According to HSE, Co on Zn's site in wurtzite ZnO [P63mc] (charge +1, 4 unpaired electrons) has an interatomic separation r(Co-O) for the 3 O atoms closest to Co of 1.88 Å, a k_stretch(Co–O) for the 3 nearest O atoms of 8.5 eV/Å², an interatomic distance r(Co–O) to the 4th closest O atom of 1.89 Å and a Co–O stretching force constant for the 4th nearest O atom of 8.2 eV/Å².